Computed values

Q: What does r2SCAN+rVV10 give for a freestanding Hf<sub>0.5</sub>Zr<sub>0.5</sub>O<sub>2</sub> membrane with (011) faces and 8 cation layers, derived from the polar oIII polymorph (Pca2_1) (polar axis c, Hf and Zr in alternate planes, with 1 HF taken up on each face per 37 Å² cell) (remark: not checked against measurements; it may have no barrier to the lower form; only metastable)?
A: The mean metal–ligand bond distance ⟨d⟩ in metal layer 7 numbered from the positive polar face is 2.126 angstrom and the mean metal–ligand bond distance ⟨d⟩ in metal layer 8 numbered from the positive polar face is 2.085 angstrom.

Q: What does r2SCAN+rVV10 give for a free-standing (100) film of 7 cation layers cut from monoclinic (P21/c) ZrO2 (bare) (remark: not checked against measurements)?
A: The layer-averaged bond length for cation layer 7 (layer 1 at the face with the higher vacuum level) is 2.055 angstrom.

Q: What does r2SCAN+rVV10 give for a freestanding HfO<sub>2</sub> membrane with (011) faces and 8 cation layers, derived from the polar oIII polymorph (Pca2_1) (polar axis c, with 1 × (O replaced by 2 Cl) on each face per 37 Å² cell) (remark: not checked against measurements; it may have no barrier to the lower form; only metastable)?
A: The mean metal–ligand bond distance ⟨d⟩ in metal layer 7 numbered from the positive polar face is 2.156 angstrom and the mean metal–ligand bond distance ⟨d⟩ in metal layer 8 numbered from the positive polar face is 2.155 angstrom.